| compound | space group | method | theoretical least direct gap [eV] |
|---|---|---|---|
| Ce1 Cs1 Se2 | P6_3/mmc, #194 | HSE06 | 2.99 |